First-principles data

reactant complex of the gas-phase reaction Hf(N(CH3)2)3Cp + cyclo[OSiH2OSiH2] → Hf(OSiH2OSiH2N(CH3)2)(N(CH3)2)2Cp, singlet; second reactant: a molecular model of a siloxane ring of two Si; surface modeled: silica by PW6B95-D3(BJ)//ωB97X-D3(BJ) (remark: not checked against measurements) -> relative enthalpy at 298 K (vs. separated reactants) -76.1 kJ/mol